Simulation summary

SevenNet-0 (machine-learned potential) gives P substituting for Se in Pb4SSe2Te in Cmmm (1-in-8 replacement) a ΔE_sub of 1.52 eV. DFT (LDA) gives Br4O3W2 in C2/m (remark: doubtful: it includes the strain energy of another functional's geometry) an enthalpy of formation of -1.67 eV atom⁻¹.